{"compound": "a-Ba0.6Si0.4O1.4/4H-SiC gate stack", "method": "DFT-r2SCAN", "remark": "a learned potential made the glass", "insulator density [g/cm³]": 4.40, "insulator's optical permittivity": 2.86}
{"compound": "a-Mg2Ta2O7/GaN gate stack", "method": "DFT-r2SCAN", "remark": "a learned potential made the glass", "insulator density [g/cm³]": 5.99, "insulator's optical permittivity": 3.49}